Compound  Space group  Case  Functional  Longitudinal elastic constant cl (input to AMSET) [GPa]
InO6SbTi  P42nm  temperature: 300, bands: hse06, carriers: holes, doping: 19  strained cells' stresses (r²SCAN)  336